{"compound": "parallel bilayer of WSi2N4 on MoSi2N4 midway between AbBcBbA BcCaCcB and AbBcBbA CaAbAaC stacking", "system": "sites lettered from the bottom, anions in capitals, strained to a common lattice", "method": "DFT-LDA", "remark": "not checked against measurements", "energy relative to AbBcBbA BcCaCcB stacking [meV per unit cell]": 9.83, "spacing of the atomic planes bounding the van der Waals gap [angstrom]": 3.106, "electrostatic potential difference (vacuum above minus vacuum below) [mV]": 1.0}